First-principles data

| Compound | System | Method | Remark | Result |
|---|---|---|---|---|
| clean TiN(100) surface | surface Ti atom (bonded to 5 N, and to Si of the adsorbate; 0.1 Å below the adsorbate-free surface's top heavy atom; one of 2 alike) beside the adsorbed product of the step SiCl3* → SiCl2* + Cl* (earlier: Si2Cl6 dissociates at its bond to SiCl3; SiCl3 = trichlorosilyl), adsorbed at an areal density of 0.86/nm² | r²SCAN on r²SCAN+rVV10 geometries | the program warned about the relaxation's electronic state; the product may have lower forms | ground-state Bader charge of Ti 1.76 e; Bader charge of Ti with the core hole (hole charge included) 1.38 e; difference between the highest and lowest initial-state Ti 2p3/2 shifts of like atoms 0.10 eV |
| bare rutile TiO2(110) | surface Ti atom (bonded to 5 O, and to Cl of the adsorbate; 1.0 Å below the adsorbate-free surface's top heavy atom) beside reacted SiMe3Cl (split into C3H9Si (on O) and Cl (on Ti)), coverage 0.87 per nm² | r²SCAN on r²SCAN+rVV10 geometries | other products may be lower; less sure, as electrons probably drifted into a level that the hole pulls down | Bader charge of Ti with the core hole (hole charge included) 2.05 e |